We ran rev-vdW-DF2 on Al(CH3CH(CH2)CH3)2Cl adsorbed on the Al/Co-terminated CoAl(110) surface (remark: some starts fell apart, so it may be short-lived) and found that its minimum adsorbate–surface Al–Co distance is 2.48 Å, its shortest Al(adsorbate)–Al(surface) bond length is 2.86 Å, its minimum adsorbate–surface Cl–Co distance is 2.32 Å, its longest aluminum-carbon bond length in the adsorbate is 2.05 Å, its maximum C-C bond length within the adsorbate is 1.53 Å and its d_C–H of the adsorbed species is 1.16 Å.